With r2SCAN meta-GGA, we obtain for tetragonal Be2CuAlTe4 (space group I-42m, no. 121) (remark: without LO-TO splitting) a maximum zone-center phonon frequency (no LO-TO splitting) of 466 1/cm.

Calculations on trigonal Nb5TiCN5 (space group P3m1, no. 156) with GGA-PBEsol (remark: without LO-TO splitting) yield a maximum zone-center phonon frequency (no LO-TO splitting) of 688 1/cm.

Calculations on Be2Zn4S5Se (space group P3m1) with MACE-MPA-0 (machine-learned potential) (remark: without LO-TO splitting) yield a maximum zone-center phonon frequency (no LO-TO splitting) of 551 1/cm.

With r2SCAN meta-GGA, we obtain for rhombohedral Zn3Al2S5Se (space group R3, no. 146) (-1.5% equibiaxial strain in (0001), other strain components zero) (remark: without LO-TO splitting) a maximum zone-center phonon frequency (no LO-TO splitting) of 445 1/cm.